We ran DFT (LDA) on GaAlNP in P3m1 (+2.4% uniaxial strain along [11-20]) and found that its energy relative to the unstrained cell is 3.496 meV/atom and its uniaxial stress, positive in tension is 3.077 GPa.
We ran PET-OMat-S (machine-learned potential) on LaScO3 in P3m1 (remark: doubtful: the cell is unstable against strain in DFT) and found that its elastic constant C11 is 178.1 GPa, its elastic constant C12 is 132.4 GPa, its elastic constant C13 is 57.23 GPa, its elastic constant C33 is 125.5 GPa and its elastic constant C44 is 54.94 GPa.